DFT results

1. film of CdF2(111) on hexagonal MoS2(0001): r2SCAN+rVV10 ideal work of separation (W_sep) 0.314 J/m^2, smallest cross-interface atomic separation 2.92 angstrom, interface dipole potential step ΔV 0.331 eV
2. film of HgCdTe2(001) [zincblende (100)] on CdTe(100): r2SCAN+rVV10 ideal work of separation (W_sep) 0.677 J/m^2, smallest cross-interface atomic separation 2.82 angstrom, interface dipole potential step ΔV -0.0560 eV
3. film of hexagonal NbN(10-11) on Li2Te(111): r2SCAN+rVV10 (remark: this method failed a lab check: work of separation) ideal work of separation (W_sep) 1.46 J/m^2
4. film of MgO(100) on As2Se3(010): r2SCAN+rVV10 ideal work of separation (W_sep) 0.382 J/m^2, smallest cross-interface atomic separation 2.89 angstrom, interface dipole potential step ΔV -0.153 eV
5. film of NiAl(111) on La4Ti3O12(01-12): r2SCAN+rVV10 (remark: this method failed a lab check: work of separation) ideal work of separation (W_sep) 1.53 J/m^2
6. Na(110) bonded to Ti-terminated 312 MAX-structured Ti3AlC2(0001): r2SCAN+rVV10 separation work 1.40 J/m^2, work of adhesion (capped at twice the metal surface energy) 0.526 J/m^2, contact angle 0 deg, vertical distance across the interface 2.95 angstrom
7. film of PdSi(111) on KTaO3(110): r2SCAN+rVV10 (remark: this method failed a lab check: work of separation) ideal work of separation (W_sep) 1.28 J/m^2
8. Pm-3m ScPt3(100) on F-43m CuI(100): r2SCAN+rVV10 (remark: this method failed a lab check: work of separation) ideal work of separation (W_sep) 1.52 J/m^2
9. film of Al(111) on Rb2S(111): r2SCAN+rVV10 (remark: this method failed a lab check: work of separation) ideal work of separation (W_sep) 0.420 J/m^2
10. film of SrF2(110) on BaMoO4(001): r2SCAN+rVV10 ideal work of separation (W_sep) 0.667 J/m^2, smallest cross-interface atomic separation 2.48 angstrom, interface dipole potential step ΔV -0.900 eV
11. Fm-3m SrF2(110) on P-4m2 InGaP2(100) [zincblende (110)], fit 3: r2SCAN+rVV10 ideal work of separation (W_sep) 0.424 J/m^2, smallest cross-interface atomic separation 1.87 angstrom, interface dipole potential step ΔV -1.79 eV
12. film of MgGeN2(010) on TiO2(112) (I41/amd): r2SCAN+rVV10 ideal work of separation (W_sep) 2.17 J/m^2, smallest cross-interface atomic separation 1.78 angstrom, interface dipole potential step ΔV -1.66 eV
13. film of CaCrO4(101) on GaAs(110): r2SCAN+rVV10 ideal work of separation (W_sep) 0.595 J/m^2, smallest cross-interface atomic separation 1.98 angstrom, interface dipole potential step ΔV 1.19 eV
14. film of Li3Sb(110) on InSb(110): r2SCAN+rVV10 ideal work of separation (W_sep) 1.12 J/m^2, smallest cross-interface atomic separation 2.80 angstrom, interface dipole potential step ΔV -0.250 eV
15. film of V3S(110) on LaSe(100): r2SCAN+rVV10 ideal work of separation (W_sep) 1.84 J/m^2, smallest cross-interface atomic separation 2.49 angstrom, Φ(V3S) − Φ(LaSe) 1.17 eV
16. film of Ti3AlC(100) on MgO(100): r2SCAN+rVV10 (remark: this method failed a lab check: work of separation) ideal work of separation (W_sep) 2.33 J/m^2
17. F-43m CdS(110) on F-43m BeS(110): r2SCAN+rVV10 ideal work of separation (W_sep) 0.417 J/m^2, smallest cross-interface atomic separation 2.13 angstrom, interface dipole potential step ΔV -0.362 eV
18. film of SrTe(100) on CdTe(110), lattice match 2: r2SCAN+rVV10 ideal work of separation (W_sep) 0.259 J/m^2, smallest cross-interface atomic separation 3.06 angstrom, interface dipole potential step ΔV -0.777 eV
19. film of LiF(100) on RbLaSe2(10-11): r2SCAN+rVV10 ideal work of separation (W_sep) 0.207 J/m^2, smallest cross-interface atomic separation 2.66 angstrom, interface dipole potential step ΔV 0.419 eV
20. film of Ni2B(101) on CaZn2As2(10-11): r2SCAN+rVV10 (remark: this method failed a lab check: work of separation) ideal work of separation (W_sep) 2.19 J/m^2
21. film of BaF2(110) on InAs(110): r2SCAN+rVV10 ideal work of separation (W_sep) 0.627 J/m^2, smallest cross-interface atomic separation 2.25 angstrom, interface dipole potential step ΔV -2.16 eV
22. film of KTaO3(110) on rhombohedral BaTiO3(11-20): r2SCAN+rVV10 ideal work of separation (W_sep) 2.89 J/m^2, smallest cross-interface atomic separation 2.03 angstrom, interface dipole potential step ΔV 0.571 eV
23. film of MgSc2S4(100) on BaCO3(101): r2SCAN+rVV10 ideal work of separation (W_sep) 0.869 J/m^2, smallest cross-interface atomic separation 2.05 angstrom, interface dipole potential step ΔV 2.22 eV
24. film of Pt(111) on FePd(101): r2SCAN+rVV10 ideal work of separation (W_sep) 4.34 J/m^2, smallest cross-interface atomic separation 2.65 angstrom, Φ(Pt) − Φ(FePd) 1.04 eV
25. film of PbF2(111) on Ge(111): r2SCAN+rVV10 ideal work of separation (W_sep) 0.492 J/m^2, smallest cross-interface atomic separation 3.25 angstrom, interface dipole potential step ΔV 0.278 eV
26. W(110) on Ti2N(111) (anti-rutile structure): r2SCAN+rVV10 separation work 3.93 J/m^2, work of adhesion (capped at twice the metal surface energy) 3.93 J/m^2, contact angle 89.7 deg, vertical distance across the interface 2.06 angstrom
27. film of Ir(100) on Cu(100), lattice match 2: r2SCAN+rVV10 ideal work of separation (W_sep) 4.41 J/m^2, smallest cross-interface atomic separation 2.41 angstrom, Φ(Ir) − Φ(Cu) 1.17 eV
28. film of In(001) on La2O2S(01-11): r2SCAN+rVV10 (remark: this method failed a lab check: work of separation) ideal work of separation (W_sep) 0.563 J/m^2
29. film of PtGe2(010) on AlN(10-10): r2SCAN+rVV10 (remark: this method failed a lab check: work of separation) ideal work of separation (W_sep) 1.59 J/m^2
30. film of RbSmS2(0001) on GdVO4(100): r2SCAN+rVV10 ideal work of separation (W_sep) 0.268 J/m^2, smallest cross-interface atomic separation 2.85 angstrom, interface dipole potential step ΔV -2.53 eV
31. Fm-3m Pt(110) on I41/a CaWO4(101), fit 4: r2SCAN+rVV10 (remark: this method failed a lab check: work of separation) ideal work of separation (W_sep) 0.895 J/m^2
32. Ti(0001) bonded to Hf-terminated orthorhombic perovskite-structured SrHfO3(010): r2SCAN+rVV10 (remark: this method failed a lab check: a work of adhesion's change between two substrates) separation work 2.30 J/m^2, work of adhesion (capped at twice the metal surface energy) 2.30 J/m^2, contact angle 92.5 deg